According to HSE06 hybrid DFT, P2ScTa [R-3m, #166] (remark: doubtful: it includes the strain energy of another functional's geometry) has an energy of formation of -1.18 eV/atom. According to r2SCAN meta-GGA, AlCo9Ga2 [Immm, #71] has an energy of formation of -0.16 eV/atom. According to HSE06 hybrid DFT, AuCrZr2 [Fm-3m, #225] (remark: doubtful: a missing or small moment may come from starting with too little spin, or none) has an energy of formation of 0.16 eV/atom. According to GGA-PBEsol, BaMgO8S2 [P-3m1, #164] has an energy of formation of -2.24 eV/atom. At the r2SCAN meta-GGA level, TiMoSi4 [C2/m] shows an energy of formation of -0.41 eV/atom. According to HSE06 hybrid DFT, CMoN2Ta2 [Ama2, #40] has an energy of formation of -0.74 eV/atom. According to r2SCAN meta-GGA, ordered In0.75Al0.25As0.5P0.5 [Fmm2, #42] has an energy of formation of -0.45 eV/atom. According to SCAN, CaPdGeSi2 [I4mm] (remark: doubtful: it includes the strain energy of another functional's geometry) has an energy of formation of -0.55 eV/atom.